DFT results

Q: What does HISS give for a Si dangling bond (backed by three C) with added NH2 near the interface of nitrided SiO2 on the polar faces of 4H-SiC (0.7 Å from interface 1 into the 4H-SiC, Si-face (0001) 4H-SiC in contact with nitrided SiO2) (remark: one site in one model; the site was built around H, so may be tight; a lower structure may be missing; the passivant also bonds to other atoms; its rebonding leaves an atom further out short of a bond; its depth differs with its charge; not checked against measurements)?
A: The energy released on binding a free NH2 radical (positive if bound), charge +1 throughout is 0.36 eV.

Q: What does HSE06 hybrid DFT give for the Ge dangling bond backed by Ge_2O, with added NH2, in the interface region of GeO2 on a Ge(001) substrate (depth in Ge = 0.8 Å, relative to interface 1) (remark: one site in one model; the site was built around H, so may be tight; a lower structure may be missing; the passivant also bonds to other atoms; its depth differs with its charge; not checked against measurements)?
A: The energy released on binding a free NH2 radical (positive if bound), charge 0 throughout is 3.29 eV, the ΔE_b (positive if bound) relative to a free NH2 radical for E_F = E_VBM(Ge) is 3.29 eV, the ΔE_b (positive if bound) vs. free •NH2, E_F = (E_VBM + E_CBM)/2 of Ge is 3.21 eV and the energy released on binding a free NH2 radical, Fermi level at the conduction band minimum of Ge is 2.88 eV.